Calculated properties

* Zn3Mg3S5Se in Cm, (010) surface plane, thickness t = 11.8 Å: LDA computed E_gap 2.37 eV
* Zn4Ni2Y in P42/mnm: HSE06 computed E_gap 0.00 eV
* Al3GaY3N7 in Cm: r²SCAN computed E_gap 2.50 eV
* AuBiO2 in P21/m, (110) surface, 9.2 Å film: r2SCAN+D3(BJ) computed E_gap 1.65 eV